Calculated properties

* the reaction Zn(C2H5)* → Zn* + C2H5* on Mo(110): harmonic transition-state theory on optB88-vdW//rev-vdW-DF2 (remark: the same calculation in rev-vdW-DF2 missed its lab check on barriers) lg(k_fwd/s⁻¹) at 200 °C 9.6, lg(k_fwd/s⁻¹) at 300 °C 9.9, lg(k_fwd/s⁻¹) at 400 °C 10.2, log10 of the reverse reaction rate per site in s⁻¹ at unit coverages and 300 °C 5.3